Computed values

When the tantalum vanadium oxide TaVO5 (Pnma, orthorhombic) is calculated with r2SCAN, the compression modulus is 51 GPa. When Zr2Ta3C3N (P3m1, trigonal) is calculated with r2SCAN, the compression modulus is 270 GPa.